Simulation summary

formula & symmetry & case & theory & remark & ΔEf [eV] \\
\hline
Sn3PtNb12 & Pmmm & neutral V_Sn (site 1 of 2), 32-atom cell, chemical potentials of the pure elements & DFT-HSE06 & doubtful: it includes the strain energy of another functional's geometry & 5.14 \\
CuPt4Y2Ge3 & P-4m2 & neutral Pt_i, 30-atom cell, chemical potentials of the pure elements & r2SCAN+SOC & doubtful: it includes the strain energy of another functional's geometry & 1.09 \\